We ran r²SCAN on Nb2Co2GaBi [I-42d] (remark: doubtful) and found that its orientationally averaged effective hole mass (harmonic average) is 0.805 m_e.

We ran r²SCAN on AgCNSe [#58] (+2.4% biaxial strain in the (010) plane) and found that its orientationally averaged effective hole mass (harmonic average) is 0.693 m_e, its energy relative to the unstrained structure is 1.446 meV atom⁻¹ and its mean in-plane stress σ_∥ (positive = tensile) is 0.705 GPa.